First-principles data

With r2SCAN+rVV10, we obtain for La2AgAlTe5 [Cmc2_1] a volume of 30 Å³/atom.
Calculations on Mg8RhAg2 [Immm] with r²SCAN yield a volume of 19 Å³/atom.
With r²SCAN, we obtain for Rh8Pt [I4/mmm] a volume of 14 Å³/atom.
Calculations on CuInSnSe4 [Imma] with r2SCAN+rVV10 yield a volume of 24 Å³/atom.